HSE06@PBE run on Sb2S3 in R-3m, sheet, 1 layer finished: calculated lowest direct band-gap energy E_dir = 1.405 eV; vs experimental value: bulk Sb2S3 (Pnma): smallest direct gap 1.72 eV (single crystal, direct, optical absorption)
HSE06@PBE run on wurtzite GaN in P63mc, (10-10) surface, 8.4 Å film finished: calculated lowest direct band-gap energy E_dir = 2.679 eV; vs experimental value: bulk GaN (2H, P63mc): band gap 3.39 eV (300 K)
HSE06@PBE run on chalcopyrite silver gallium diselenide in I-42d finished: calculated lowest direct band-gap energy E_dir = 1.270 eV; vs experimental value: band gap 1.83 eV
PBE run on Bi2Sb2Se3Te3 in Cm finished: calculated lowest direct band-gap energy E_dir = 0.706 eV